compound & case & theory & remark & ⁷¹Ga quadrupolar coupling constant C_Q [MHz] \\
\hline
amorphous InGaZnO4 & Ga atom (bonded to 4 O at 1.81 to 1.87 Å) (the higher in coupling of 2 such), defect-free, quenched sample 4 & LAK on r2SCAN geometries & such values missed their lab check; a learned potential made the glass & 17.3 \\